Simulation summary

strained cells' levels (r2SCAN, without spin-orbit coupling) predicts that LaWN3 (R3c) has an electrons' deformation potential of 5.2 eV.